r2SCAN run on In-Ga-Zn oxide (amorphous, 5:1:3 metal atomic ratio), interstitial H (charge +1) (remark: not checked against measurements; a learned potential made the glass; with the core hole its sign may differ; some sites aren't minima in HSE06; some sites include a lasting rearrangement of the glass) finished: 1σ of the initial-state O 1s ΔBE across 25 sites (mean over non-OH O within 4 Å of the defect, vs. the same atoms without the defect) = 0.07 eV